Calculations on imidazole adsorbed on clean molybdenum (110) surface (supercell area of 1.12 nm²) with r2SCAN+rVV10 yield an adsorption energy for molecular (undissociated) adsorption, negative if favorable of -2.56 eV.

With HISS, we obtain for a complex of a substitutional As impurity at the Si site and an O vacancy (AsSi–VO) in quartz (silica) (P3₂21) (total magnetic moment 0 μB for q = +1 and 1 μB for q = 0, metastable configuration at q = 0) (remark: such values missed their lab check) an E_abs for electron photoemission to the conduction band from q = 0 (vertical) of 6.21 eV and a vertical emission energy for radiative capture of a hole by the defect in charge state 0 of 2.77 eV.

With HSE06, we obtain for an O vacancy near the interface of amorphous Al2O3 on amorphous InGaZnO4 (3.2 Å into the amorphous Al2O3 from interface 1, at a site bonded to 4 Al) (remark: one site in one model) a total spin magnetization in charge state +1 of 1 Bohr magnetons, a minimum Al–Al distance across the vacancy (q = +1) of 2.88 angstrom and a peak single-atom spin from Hirshfeld population analysis, on Al, in the +1 charge state of 0.20 Bohr magnetons.

With DD-r2SCAN, we obtain for a substitutional P impurity at the O site (PO) in IGZO (InGaZnO₄) (P2/m) (ordered cation arrangement, O site bonded to 3 In and 1 Zn at 2.12 Å on average, net magnetization 1 μB (q = +4), 0 μB (q = +3)) (remark: it has rearranged away from the named sites; one charge is never the lowest (negative U); an unsure charge correction; one vibration describes it poorly; such barriers missed their lab check, and real ones can be far lower) a Marcus barrier height for electron trapping at the defect with charge +4 of 0.02 eV, a classical barrier for hole capture at charge state +3 (configuration-coordinate diagram) of 0.52 eV and an activation barrier for capture of a hole at charge +3, Marcus model of 0.36 eV.

With HSE06 on r2SCAN+rVV10 geometries, we obtain for vacancy-compensated Y-doped Hf₀.₅Zr₀.₅O₂ in the antipolar Pbca structure, 6.25% Y on cation sites, 1.56% V_O on O sites (on a (111) polar-phase template at -3% epitaxial strain, in its own energetically favored orientation, one Hf₁₅Zr₁₅Y₂O₆₃ quasirandom configuration) (remark: not checked against measurements) an energy referenced to the polar Pca21 film of -5.5 meV per formula unit.

With rev-vdW-DF2, we obtain for the elementary step *SiHCl₃ → *SiHCl₂ + *Cl on the Si/Ti-terminated (131) facet of TiSi₂ (C54 structure, a < b < c) a transition-state Cl–Si bond length for the bond being broken of 2.17 angstrom, a transition-state imaginary-mode wavenumber with immobile slab atoms, sign dropped of 214 cm^-1, a transition-state net Bader charge of the adsorbate of -0.22 e and a ΔE_ZPE‡ for the forward reaction of -0.04 eV.

With PBEsol, we obtain for an extra O atom at an interstitial site in a stack of amorphous Ta₂O₅ between TiN(001) electrodes (in the electrode, 2.2 Å from interface 1, 8.6×10¹³ cm⁻²) (remark: one site in one model; the defect moves or rebonds away from this site; the oxide holds a little charge at the Fermi level; only its sign was checked against measurements) an electron barrier shift (positive for an increase in effective work function) of -0.03 eV.

Calculations on B on Si's site in diamond cubic Si (Fd-3m) (charge -1) with r2SCAN (remark: such values missed their lab check; one k-point can split like atoms by about 0.3 eV; the frozen core may make Si's shifts 10 to 20% too large) yield a mean initial-state Si 2p binding energy shift of 4 atoms at 2.1 Å from the defect centre, relative to the pristine crystal of -0.32 eV and a mean initial-state Si 2p binding energy shift of 12 atoms at 3.8 Å from the defect centre, relative to the pristine crystal of -0.31 eV.

Calculations on a substitutional Ga impurity at the Ni site (GaNi) in nickel monosilicide (NiSi) (Pnma) with RPBE on r2SCAN geometries (remark: not checked against measurements) yield an E_sol(Ga), μ_Ga = E_bulk(Ga), μ_Ni = E_bulk(Ni) of 2.62 eV.

With r2SCAN+rVV10, we obtain for Sc-doped polar orthorhombic Hf₀.₅Zr₀.₅O₂ (Pca2₁) with Sc on 6.25% of cation sites and charge-compensating vacancies on 1.56% of O sites (fully relaxed, single Hf₁₅Zr₁₅Sc₂O₆₃ SQS) a CN_eff(O) of 3.4 and a mean bond length of oxygen atoms of 2.134 angstrom.

Calculations on NiCuSb₂ (P3̄m1) (cell and coordinates from the r²SCAN meta-GGA) with LAK yield a (ρ₀λ)_a, constant mean free path of 10.7 ×10⁻¹⁶ Ω m², a ρ₀λ product along c (constant mean free path approximation) of 16.4 ×10⁻¹⁶ Ω m² and a ρ×λ figure of merit (constant mean free path, from the isotropic average of the conductivity tensor) of 12.1 ×10⁻¹⁶ Ω m².

Calculations on a neutral Sn atom on Si's site in clean Si(001)-(2×1) surface (surface supercell of 2.36 nm²) with rev-vdW-DF2//r2SCAN+rVV10 (remark: r2SCAN+rVV10 missed its lab check) yield an energy of the atom in the sixth layer relative to the ninth layer of -0.02 eV.

Calculations on the reaction Si(CH3)(OC(CH3)(CHC(CH3)(O)))* → SiOC(CH3)(CHC(CH3)(O))* + CH3* on Ir(111) with harmonic transition-state theory on r2SCAN+rVV10//rev-vdW-DF2 (remark: the same calculation in rev-vdW-DF2 missed its lab check on barriers) yield a decadic logarithm of the forward rate coefficient in s⁻¹ at 200 °C of 0.9, a decadic logarithm of the forward rate coefficient in s⁻¹ at 300 °C of 3.0, a decadic logarithm of the forward rate coefficient in s⁻¹ at 400 °C of 4.4 and a log10 of the reverse rate coefficient in s⁻¹ per surface site at 300 °C, for unit coverages of the reacting species of 8.4.

With binary-encounter-Bethe (BEB) theory on Hartree-Fock orbitals with an ωB97M-V threshold, we obtain for gaseous Ru(allyl)Br (name: (allyl)bromoruthenium) (remark: not checked against measurements; Hartree-Fock's electronic state may differ from DFT's) a total electron-impact ionization cross section at 10 eV of 0.268 Å², a total electron-impact ionization cross section at 12 eV of 1.32 Å², a total electron-impact ionization cross section at 15 eV of 3.45 Å², a total electron-impact ionization cross section at 20 eV of 6.95 Å², a total electron-impact ionization cross section at 30 eV of 11.7 Å² and a total electron-impact ionization cross section at 50 eV of 15.5 Å².

Calculations on O vacancy in the vicinity of the a-In₃GaZn₂O₈/a-HfO₂ interface (0.5 Å into the amorphous In3GaZn2O8 from interface 2, total charge +2, reaction: H in the O vacancy + H on a nearby anion → the vacancy + H2) with HSE06 (remark: one path at one site in one model; not checked against measurements) yield a barrier for the forward reaction of 1.24 eV, a reverse energy barrier of 0.03 eV and an energy of reaction (final minus initial state) of 1.21 eV.

Calculations on the gas-phase reaction PI3 → PI2 + I with ωB97M-V//PBE0-D3(BJ) yield a BDE at 298 K of 171.6 kJ/mol, a ΔG_rxn at 298 K and 1 bar of 130 kJ/mol, a ΔG_rxn at 500 K and 1 bar of 101 kJ/mol and a ΔG_rxn at 700 K and 1 bar of 72 kJ/mol.

With rev-vdW-DF2//r2SCAN+rVV10, we obtain for the reaction O-H* + Ru(cymene)(chd) → O-Ru(chd)(cymene·H)* (Ru(cymene)(chd) = (1,3-cyclohexadiene)(p-cymene)ruthenium) on a-HfO₂ (6.7 OH/nm²) (supercell area of 1.19 nm²) (remark: r2SCAN+rVV10 missed its lab check on barriers; a lower path may exist; one patch of a glass that a learned potential made) an Ea from the adsorbed state of 1.51 eV and a ΔETS (vs. separated reactants) of 0.35 eV.

With HSE06 on r2SCAN geometries, we obtain for arsenic on a silicon site at a coherent twin boundary (CTB) on (111) in silicon carbide (SiC) (F4̄3m) (ortho-twin, in the +1 charge state) (remark: not checked against measurements) a dopant segregation energy at the site closest to the fault plane, taken from the side of the polar fault with the lower dopant energy, negative values meaning segregation is favored of 0.114 eV and a dopant segregation energy at the most favorable site near the fault, taken from the side of the polar fault with the lower dopant energy, negative values meaning segregation is favored of -0.002 eV.

With r2SCAN with spin–orbit coupling, we obtain for beta-Mn-type Mo₃Al₂C (cell and coordinates from the r²SCAN meta-GGA) a ρ₀λ product (constant mean free path approximation) of 24.5 ×10⁻¹⁶ Ω m².

Calculations on vacancy-compensated Ba-doped ZrO₂ in the antipolar Pbca structure, 3.12% Ba on cation sites, 1.56% V_O on O sites (on a (111) polar-phase template at -1% epitaxial strain, in its own energetically favored orientation, one Zr₃₁BaO₆₃ quasirandom configuration) with LDA (remark: not checked against measurements) yield a short lattice constant of the pseudocubic cell of 4.983 angstrom, an intermediate-length cell edge in the pseudocubic setting of 5.048 angstrom and a longest pseudocubic lattice parameter of 5.211 angstrom.

Calculations on wurtzite AlN alloyed with Mg and Hf at 8.33% and 8.33% of the cation sites, respectively ((0001) film, biaxial strain ε = +2%, one Al₄₀Mg₄Hf₄N₄₈ quasirandom cell, no domain walls) with PBEsol (remark: the same calculation in r2SCAN+rVV10 missed its lab check) yield a d33,eff of a clamped film along the film normal of 11.69 pm/V.

With DD-RSH-CAM, we obtain for a substitutional Cr impurity at the In site (CrIn) in ordered In₀.₇₅Al₀.₂₅As (P4̄3m) (alloy with an ordered atomic arrangement) (remark: unreliable, as a larger cell changes the relaxation energy greatly; this method missed its lab check on levels) a reorganisation energy λ for electron capture by a centre of charge 0 of 0.23 eV and a mean phonon energy Eph for capture of an electron by the 0 charge state of 24 meV.

Calculations on interstitial Ru in alpha-Al2O3 (R-3c) (net spin 2 μB at charge 0 and 1 μB at charge -1) with DD-r2SCAN (remark: the spin is unsure; one charge is never the lowest (negative U)) yield a (0/1-) CTL above the VBM of 8.04 eV and a (0/1-) CTL below the CBM of 2.10 eV.

With r2SCAN-D4//ωB97X-D3(BJ), we obtain for gaseous VMe2 (name: dimethylvanadium) (remark: not checked against measurements) a vertical ionisation energy (VIE) of 7.41 eV, an adiabatic IE with rearrangement upon ionization of 6.69 eV, a vertical electron affinity of 0.55 eV, an AEA of 0.69 eV and a vertical detachment energy of the anion of 0.80 eV.